DFT results

r²SCAN+rVV10 shifted to the HSE06 gap gives K2LiNpSe4 (P2/m, monoclinic) a principal index of refraction at λ = 589 nm with vibration direction 42° from c of 2.29, an index of refraction for b-polarized light (589 nm) of 2.46 and a refractive index at 589 nm in a direction 25° from the a axis of 2.83.
r²SCAN shifted to the HSE06 gap+SOC predicts that Pb2InI5 (I4/mcm) has a n_⊥c (λ = 589 nm) of 3.37 and a refractive index n in the crystallographic c direction at λ = 589 nm of 3.32.